First-principles data

| Crystal | Symmetry | Method | Result |
|---|---|---|---|
| Y6CP2 | P21/c | r²SCAN | ΔHf -0.94 eV/atom |
| Ba2YNbO6 | C2/m | r²SCAN | 5p orbital population per Ba atom (occupied states) 5.9; Ba 5p-band center vs. VBM (occupied states) -10.62 eV; 4d orbital population per Y atom (occupied states) 1.3; Y 4d-band center vs. VBM (occupied states) -2.27 eV; 4d orbital population per Nb atom (occupied states) 2.6; Nb 4d-band center vs. VBM (occupied states) -3.12 eV |
| Ga4Pt3MnCa2 | P-4m2 | r²SCAN | worst-axis ρ0λ 39.2 ×10⁻¹⁶ Ω m² |
| Sr2BaAs | R3m | r²SCAN+rVV10 | volume 48.7 A^3/atom |
| Sr2AlRuO6 | R-3m | r²SCAN shifted to the HSE06 gap | calculated onset–gap separation (E_onset − E_gap) 0.23 eV; photon energy hν at the 10 per micron onset of direct absorption 3.06 eV; α_dir(589 nm) 0.00 per μm; maximum theoretical PV efficiency for a 0.5-micrometer-thick absorber (direct absorption only) 7.7 % |
| CuCaKF6 | Imma | r²SCAN shifted to the HSE06 gap | long-wavelength refractive index 1.58; electronic contribution to the dielectric constant 2.48; refractive index n (λ = 589 nm) 1.62; double refraction at long wavelengths 0.038; refractive-index anisotropy at 589 nm 0.048; Vd 15 |
| CuSmPbSe3 | Cmcm | r²SCAN+rVV10 | ΔHf -1.19 eV/atom |
| CuAmBr6 | C2/m | r²SCAN+rVV10 | closest Cu–Br contact distance 2.46 angstrom; closest Am–Br contact distance 2.71 angstrom |
| Ba2GeSbTe5 | Cmc21 | r²SCAN+rVV10 | average atomic basin volume of barium from Bader analysis 28.6 Å³; average atomic basin volume of germanium from Bader analysis 21.3 Å³; average atomic basin volume of antimony from Bader analysis 26.6 Å³; average atomic basin volume of tellurium from Bader analysis 43.0 Å³ |
| SrLi2PH | Cmcm | r²SCAN | energy offset between the first and second valence bands 0.00 eV |
| Bi3Tm5 | Pnma | r²SCAN+rVV10 | average Bader charge of Tm 1.15 e; average Bader charge of Bi -1.88 e |
| LiAcOBr2 | P4/nmm | r²SCAN | electron eff. mass (ab plane) 0.45 m_e |